Calculated properties

compound & space group & case & functional & electronic density of states near the Fermi level (within about 0.2 eV) [states/eV per atom] & strain energy [meV/atom] & uniaxial stress (+ tensile, − compressive) [GPa] \\
\hline
GaVC2 & P3m1, No. 156 & +1.5% axial strain in the [0001] direction & DFT-PBEsol & 0.282 & 0.651 & 1.173 \\